Task: estimate the r2SCAN result for interstitial fluorine at the coincidence interface joining Si-terminated CoSi2(111) and N-terminated WC-type TaN(0001) (1 solute per 0.86 nm², 7:12 surface unit cell match, twist angle 10.9°, TaN strain -2.2% and -2.2%) (remark: not checked against measurements; an idealized interface, with no sites tried inside the TaN; a lower structure may exist; the clean interface may be only metastable; the fracture surfaces are metastable; the conductor would break within itself first).
Answer: bulk-to-free-surface segregation energy of an interstitial solute, bulk CoSi2 to CoSi2 fracture surface (negative ⇒ segregation favoured) -4.40 eV